Computed values

According to GLLB-SC, ordered LiTa0.5Nb0.5O3 (R3) has a calculated E_gap of 6.0 eV.
At the rev-vdW-DF2 level, the (001) tetragonal tungsten silicide surface (I4/mmm) (7.8 Å thin film) shows a calculated E_gap of 0.0 eV. In experiments on WSi2 (hexagonal, P6222), the band gap is 0.4 eV (film, resistivity vs temperature).
According to DFT (LDA), 4H-metallic silver (P63/mmc) (remark: doubtful) has an electronic DOS in a window of about ±0.4 eV centered on the Fermi energy of 0.271 states/eV per atom.
At the DFT-PBEsol level, ordered BaZr0.75Ti0.25O3 (Im-3m) shows a mixing energy relative to BaTiO3 and BaZrO3 in the Pm-3m structure of 7.968 meV per atom.
At the HSE06@PBE level, an isolated sheet of hafnium zirconium sulfide (Hf2ZrS6) (C2/m) (1L nanosheet) shows an ionization energy of 6.9 eV.
At the DFT-PBE level, the (110) CsCl-type nickel monoaluminide surface (4.1 Å thin film) shows a surface energy γ of 1.7 J/m2.
According to DFT-PBE, the (110) surface of TiSnS4 (Imma) (5.1 Å film) has a conduction band minimum below the vacuum level of 5.2 eV.
At the DFT-r2SCAN level, a substitutional gold impurity at the silver site (site 1 of 4) in intermetallic AgAl (P3m1) (1/16 substitution) shows an electronic DOS in a window of about ±0.4 eV centered on the Fermi energy of 0.312 states/eV per atom.
At the r2SCAN+rVV10 level, α-tin(II) oxide (P4/nmm) shows a unit cell dimension a of 3.793 Å and a unit cell dimension c of 4.762 Å. In the lab, SnO (P4/nmm) shows a = 3.81, c = 4.82 Å (B10 type).
According to DFT-PBE, GaAl5P2As4 (Cm) (remark: without LO-TO splitting) has a highest-frequency Γ mode without LO–TO splitting of 403 cm^-1.
According to DFT-PBE, a neutral Nb-on-Mo antisite in TiNb2MoN4 (P3m1) (32-atom cell) has an electronic DOS in a window of about ±0.4 eV centered on the Fermi energy of 0.410 states/eV per atom.
According to DFT-PBE, SrPbHfZrO6 (R3m) has an E_form of -2.9 eV/atom.